Calculated properties

RbMg2In2Cl7 (space group C2/m) by r²SCAN+rVV10 => rubidium 4p occupation number per atom 6.0, occupied Rb 4p band centre relative to the VBM -9.56 eV, indium 5s occupation number per atom 1.9, occupied In 5s band centre relative to the VBM -1.79 eV, indium 5p occupation number per atom 0.7, chlorine 3p occupation number per atom 5.7
PbCoPaO5 (space group C2/c) by r²SCAN+U => maximum local spin magnetic moment μ_spin within a sphere 2.86 μB
BaSrCaMgSi2O8 (space group P3m1) by HSE => calculated minimum vertical gap between the valence and conduction bands 6.68 eV, calculated energy gap including spin-orbit interaction 6.63 eV
HfZrC2 (space group P4/mmm) by r²SCAN => Zr quadrupolar coupling constant C_Q (absolute value) 0.657 MHz, highest pure quadrupole resonance frequency of zirconium 0.197 MHz
Cs5SbS4F2 (space group Amm2) by r²SCAN with spin–orbit coupling => SOC-induced valence-band spin splitting 3 meV, energy separation of the spin-split conduction bands 0.00 meV
Sr2In3Al (space group Cm) by r²SCAN => reflectivity for light of wavelength 450 nm 62 %, reflectivity for light of wavelength 550 nm 63 %, reflectivity for light of wavelength 633 nm 58 %, reflectivity for light of wavelength 650 nm 57 %
TiGeTe (space group P4/nmm) by HSE => calculated electronic band gap 0.00 eV
LaMg3Al2 (space group Immm) by r²SCAN => absorption cross section per unit volume of a small sphere in water from 400 to 700 nm 13 μm²/μm³, absorption cross section per unit volume of a small sphere in water from 700 to 1350 nm 3.4 μm²/μm³